Fe2Pd8Al [C2/m] | DFT-r2SCAN | E_form: -0.31 eV per atom
Cs2MoCl6 [Fm-3m] | r2SCAN+U+rVV10 | E_form: -1.76 eV per atom [measured: formation enthalpy = -1512 kJ/mol (single crystal, 298 K)]